Computed values

ZrMnBe [Cmcm] by DFT (r2SCAN) → volume 14.8 Å³ per atom
ZnCoVO4 [Imma] by r2SCAN+U → volume 10.5 Å³ per atom
Fe5Pt3 [Cmmm] by DFT (r2SCAN) → volume 13.6 Å³ per atom
Mn(AsF6)F2 [C2] by r2SCAN+U+rVV10 → net magnetic moment 0.00 μB per atom
LiBePO4 [I-4] by DFT (r2SCAN) → calculated least direct gap 7.93 eV
HfZrO2S2 [P4mm] by r2SCAN+rVV10 → net magnetic moment 0.00 μB per atom
CsAuI2Br [I4/mmm] by hybrid DFT (HSE06) → calculated least direct gap 0.79 eV
LaZr4Zn8 [P6/mmm] by DFT (r2SCAN) → volume 18.3 Å³ per atom
SrNi2F6 [I-42m] by r2SCAN+U → calculated least direct gap 5.09 eV
L12 Pt3Zn [Pm-3m] by DFT (r2SCAN) → bulk modulus 236 GPa
Cs2Mn3Te4 [Ibam] by r2SCAN+rVV10 → net magnetic moment 0.00 μB per atom
Cs2MnFeO4 [I-4] by r2SCAN+U → largest atomic moment 3.70 μB, magnetisation 0.08 T, lead of parallel spins over the best other order -137 meV per magnetic atom
K2Al5Sb3O16 [P1] by DFT (r2SCAN) → calculated band gap 3.50 eV
KCdAs [P-6m2] by r2SCAN+rVV10 → net magnetic moment 0.00 μB per atom
LiYTe2 [P3m1] by DFT (PBE) → volume 31.7 Å³ per atom
K3TaS4 [I-43m] by hybrid DFT (HSE06) → net magnetic moment 0.00 μB per atom